With r2SCAN, we obtain for NbAlBa2O6 (Fm-3m) (remark: doubtful) a CBM effective mass of 1.08 m_0.
With LDA, we obtain for TiFeIrZn (F-43m) a cell volume per atom of 12.7 Å³/atom.
Calculations on ScPt5P (P4/mmm) with optB88-vdW yield a cell volume per atom of 16.0 Å³/atom.
With r2SCAN, we obtain for Cu2AuZn5 (I4/mmm) (remark: doubtful) a basal-plane resistivity due to electron-phonon scattering at 300 K of 5.561 μΩ·cm, an electron-phonon mass enhancement parameter λ of 0.358 and an electron mean free path λ (300 K) of 16.61 nm.
Calculations on GaBAl4N6 (Cm) with r2SCAN yield a CBM effective mass of 0.38 m_0.
Calculations on InTlRb2O4 (P2/m) with TM yield a cell volume per atom of 16.2 Å³/atom.
With PBEsol, we obtain for InNaTe2 (I-42d) a calculated band gap of 1.30 eV.
Calculations on Ag2KSbSe4 (I-42m) (+1% biaxial strain in the (100) plane, other dimensions held) with MACE-MPA-0 (machine-learned potential) yield a strain energy E_s of 0.880 meV per atom and a mean in-plane normal stress in the tension-positive convention of 0.470 GPa.
With HSE06, we obtain for Au2ZnSiSe2S2 (C2) (remark: doubtful: it relaxed to a cell whose proportions differ from the given one's by over 8%) a transverse acoustic velocity v_T in polycrystalline form of 1.631 km s⁻¹ and a Debye temperature from elastic wave velocities of 189.6 K.
With mTASK, we obtain for BiGaSe4 (Cmmm) a calculated band gap of 0.00 eV.
With rVV10, we obtain for TaNb2S2Se4 (P3m1) an electronic DOS in a window of about ±0.2 eV centered on the Fermi energy of 0.649 states/eV per atom.
Calculations on LiBaGaBi2 (I-4m2) (on the lattice of LiBaAlBi2) with r2SCAN+D3(BJ) yield an electronic DOS in a window of about ±0.2 eV centered on the Fermi energy of 0.034 states/eV per atom.